{"compound": "monoclinic ordered Zr0.5Ti0.5O2", "space_group": "Cm", "method": "SevenNet-l3i5 (machine-learned potential)", "mixing enthalpy with respect to C2/m TiO2 and C2/m ZrO2 [meV per atom]": 27.77}